First-principles data

Crystal	Symmetry	System	Functional	Defect formation energy without geometry optimisation [eV]	Total magnetic moment change ΔM [Bohr magnetons]
thiospinel CuIr2S4	-	neutral S vacancy defect (Vac_S), S-rich limit	r2SCAN meta-GGA	3.09	0.0
Sc4BiSb3	I4/mmm	neutral Sb vacancy defect (Vac_Sb), Wyck. 4d, frac. coords [0, 0.5, 0.25], Sb-rich regime	r2SCAN+rVV10	3.51	0.0